DFT results

Compound, Method, Remark, Result
amorphous Hf67Si18Bi15 oxide, r2SCAN+rVV10, a learned potential made the glass; this method failed its lab check; its conductivities tend to be low, κ_AF at 100 K 0.331 W/mK; κ_AF at 150 K 0.452 W/mK; κ_AF at 200 K 0.546 W/mK; κ_AF at 250 K 0.614 W/mK; κ_AF at 400 K 0.725 W/mK; κ_AF at 500 K 0.760 W/mK
amorphous Si36Ge14S50, r2SCAN+rVV10, a learned potential made the glass; this method failed its lab check; its conductivities tend to be low, κ_AF at 600 K 0.287 W/mK
germanium-tellurium glass (23 at.% Ge and 77 at.% Te), r2SCAN+rVV10, a learned potential made the glass; this method failed its lab check; its conductivities tend to be low, κ_AF at 100 K 0.118 W/mK; κ_AF at 150 K 0.122 W/mK; κ_AF at 200 K 0.123 W/mK; κ_AF at 250 K 0.124 W/mK; κ_AF at 400 K 0.125 W/mK; κ_AF at 500 K 0.125 W/mK
"silicon-boron-oxygen-hydrogen glass (22 at.% Si, 56 at.% B, 8 at.% O and 14 at.% H, 1.694 g/cm3)", r2SCAN+rVV10, a learned potential made the glass; this method failed its lab check; its conductivities tend to be low, κ_AF at 600 K 0.578 W/mK
"silicon-tellurium-selenium glass (9 at.% Si, 62 at.% Te and 29 at.% Se)", r2SCAN+rVV10, a learned potential made the glass; this method failed its lab check; its conductivities tend to be low, κ_AF at 100 K 0.122 W/mK; κ_AF at 150 K 0.126 W/mK; κ_AF at 200 K 0.128 W/mK; κ_AF at 250 K 0.129 W/mK; κ_AF at 400 K 0.130 W/mK; κ_AF at 500 K 0.130 W/mK
IGTO glass (Ga:Sn:In = 40:33:27), r2SCAN+rVV10, a learned potential made the glass; this method failed its lab check; its conductivities tend to be low, κ_AF at 100 K 0.456 W/mK; κ_AF at 150 K 0.608 W/mK; κ_AF at 200 K 0.712 W/mK; κ_AF at 250 K 0.784 W/mK; κ_AF at 400 K 0.898 W/mK; κ_AF at 500 K 0.932 W/mK
amorphous La59Ti41 oxide, r2SCAN+rVV10, a learned potential made the glass; this method failed its lab check; its conductivities tend to be low, κ_AF at 600 K 0.895 W/mK
Si41.8O7.6N50.7 glass, r2SCAN+rVV10, a learned potential made the glass; this method failed its lab check; its conductivities tend to be low, κ_AF at 600 K 1.80 W/mK
Si33.9Mg6.5O30.4N29.2 glass, r2SCAN+rVV10, a learned potential made the glass; this method failed its lab check; its conductivities tend to be low, κ_AF at 100 K 0.476 W/mK; κ_AF at 150 K 0.734 W/mK; κ_AF at 200 K 0.926 W/mK; κ_AF at 250 K 1.07 W/mK; κ_AF at 400 K 1.32 W/mK; κ_AF at 500 K 1.41 W/mK
"germanium-antimony-tellurium glass (38 at.% Ge, 22 at.% Sb and 40 at.% Te)", r2SCAN+rVV10, a learned potential made the glass; this method failed its lab check; its conductivities tend to be low, κ_AF at 600 K 0.160 W/mK
Si24.8Mg19.5O29N26.7 glass, r2SCAN+rVV10, a learned potential made the glass; this method failed its lab check; its conductivities tend to be low, κ_AF at 600 K 1.48 W/mK
"germanium-arsenic-tellurium-sulfur glass (21 at.% Ge, 49 at.% As, 20 at.% Te and 10 at.% S)", r2SCAN+rVV10, a learned potential made the glass; this method failed its lab check; its conductivities tend to be low, κ_AF at 600 K 0.161 W/mK
amorphous Sb26Se74, r2SCAN+rVV10, a learned potential made the glass; this method failed its lab check; its conductivities tend to be low, κ_AF at 100 K 0.142 W/mK; κ_AF at 150 K 0.149 W/mK; κ_AF at 200 K 0.152 W/mK; κ_AF at 250 K 0.153 W/mK; κ_AF at 400 K 0.155 W/mK; κ_AF at 500 K 0.155 W/mK
amorphous C53Si38H9 at 2.538 g/cm³, r2SCAN+rVV10, a learned potential made the glass; this method failed its lab check; its conductivities tend to be low, κ_AF at 100 K 0.488 W/mK; κ_AF at 150 K 0.765 W/mK; κ_AF at 200 K 0.961 W/mK; κ_AF at 250 K 1.10 W/mK; κ_AF at 400 K 1.30 W/mK; κ_AF at 500 K 1.37 W/mK
amorphous As21S79, r2SCAN+rVV10, a learned potential made the glass; this method failed its lab check; its conductivities tend to be low, κ_AF at 600 K 0.162 W/mK
Hf22.6Ta9.2O68.2 glass, r2SCAN+rVV10, a learned potential made the glass; this method failed its lab check; its conductivities tend to be low, κ_AF at 100 K 0.408 W/mK; κ_AF at 150 K 0.562 W/mK; κ_AF at 200 K 0.679 W/mK; κ_AF at 250 K 0.766 W/mK; κ_AF at 400 K 0.910 W/mK; κ_AF at 500 K 0.956 W/mK
Ti12.1Ge10.5Ta9.2O68.2 glass, r2SCAN+rVV10, a learned potential made the glass; this method failed its lab check; its conductivities tend to be low, κ_AF at 100 K 0.383 W/mK; κ_AF at 150 K 0.514 W/mK; κ_AF at 200 K 0.606 W/mK; κ_AF at 250 K 0.673 W/mK; κ_AF at 400 K 0.790 W/mK; κ_AF at 500 K 0.831 W/mK
Al22Hf11.4La5.9O52.8N7.9 glass, r2SCAN+rVV10, a learned potential made the glass; this method failed its lab check; its conductivities tend to be low, κ_AF at 100 K 0.360 W/mK; κ_AF at 150 K 0.525 W/mK; κ_AF at 200 K 0.655 W/mK; κ_AF at 250 K 0.753 W/mK; κ_AF at 400 K 0.919 W/mK; κ_AF at 500 K 0.973 W/mK
"silicon-carbon-nitrogen-oxygen glass (26 at.% Si, 53 at.% C, 14 at.% N and 7 at.% O, 2.955 g/cm3)", r2SCAN+rVV10, a learned potential made the glass; this method failed its lab check; its conductivities tend to be low, κ_AF at 600 K 1.68 W/mK
Sn24.4Zn10.7Si1.8O63.1 glass, r2SCAN+rVV10, a learned potential made the glass; this method failed its lab check; its conductivities tend to be low, κ_AF at 100 K 0.435 W/mK; κ_AF at 150 K 0.576 W/mK; κ_AF at 200 K 0.672 W/mK; κ_AF at 250 K 0.738 W/mK; κ_AF at 400 K 0.841 W/mK; κ_AF at 500 K 0.873 W/mK
"germanium-selenium-sulfur glass (27 at.% Ge, 50 at.% Se and 23 at.% S)", r2SCAN+rVV10, a learned potential made the glass; this method failed its lab check; its conductivities tend to be low, κ_AF at 600 K 0.145 W/mK
Zr24.7Al6.6Hf5.4La1.9O38N23.3 glass, r2SCAN+rVV10, a learned potential made the glass; this method failed its lab check; its conductivities tend to be low, κ_AF at 100 K 0.429 W/mK; κ_AF at 150 K 0.604 W/mK; κ_AF at 200 K 0.734 W/mK; κ_AF at 250 K 0.827 W/mK; κ_AF at 400 K 0.977 W/mK; κ_AF at 500 K 1.02 W/mK
Hf18.6Sr8.5Al7.8Ba3.9O61.2 glass, r2SCAN+rVV10, a learned potential made the glass; this method failed its lab check; its conductivities tend to be low, κ_AF at 600 K 0.734 W/mK
"Si0.708N0.292:H glass (35 at.% H, 1.956 g/cm3)", r2SCAN+rVV10, a learned potential made the glass; this method failed its lab check; its conductivities tend to be low, κ_AF at 600 K 0.591 W/mK
Si12.7Al12.4Hf10.3O64.6 glass, r2SCAN+rVV10, a learned potential made the glass; this method failed its lab check; its conductivities tend to be low, κ_AF at 600 K 0.959 W/mK
amorphous Zr68Al32 oxide, r2SCAN+rVV10, a learned potential made the glass; this method failed its lab check; its conductivities tend to be low, κ_AF at 100 K 0.474 W/mK; κ_AF at 150 K 0.695 W/mK; κ_AF at 200 K 0.858 W/mK; κ_AF at 250 K 0.976 W/mK; κ_AF at 400 K 1.17 W/mK; κ_AF at 500 K 1.23 W/mK
Zn23.9Sn10.3Ga8.5O57.3 glass, r2SCAN+rVV10, a learned potential made the glass; this method failed its lab check; its conductivities tend to be low, κ_AF at 100 K 0.461 W/mK; κ_AF at 150 K 0.600 W/mK; κ_AF at 200 K 0.693 W/mK; κ_AF at 250 K 0.756 W/mK; κ_AF at 400 K 0.852 W/mK; κ_AF at 500 K 0.881 W/mK
Zn13.8In12.2Zr10.2Ga4.5O59.3 glass, r2SCAN+rVV10, a learned potential made the glass; this method failed its lab check; its conductivities tend to be low, κ_AF at 600 K 0.965 W/mK
HZO glass (Zr:Hf = 64:36), r2SCAN+rVV10, a learned potential made the glass; this method failed its lab check; its conductivities tend to be low, κ_AF at 600 K 1.11 W/mK
IGO glass (In:Ga = 74:26), r2SCAN+rVV10, a learned potential made the glass; this method failed its lab check; its conductivities tend to be low, κ_AF at 100 K 0.448 W/mK; κ_AF at 150 K 0.588 W/mK; κ_AF at 200 K 0.684 W/mK; κ_AF at 250 K 0.749 W/mK; κ_AF at 400 K 0.849 W/mK; κ_AF at 500 K 0.878 W/mK
Si3Te5Se2 glass, r2SCAN+rVV10, a learned potential made the glass; this method failed its lab check; its conductivities tend to be low, κ_AF at 100 K 0.107 W/mK; κ_AF at 150 K 0.113 W/mK; κ_AF at 200 K 0.117 W/mK; κ_AF at 250 K 0.119 W/mK; κ_AF at 400 K 0.121 W/mK; κ_AF at 500 K 0.122 W/mK
La21.6Al18.4O60 glass, r2SCAN+rVV10, a learned potential made the glass; this method failed its lab check; its conductivities tend to be low, κ_AF at 600 K 0.868 W/mK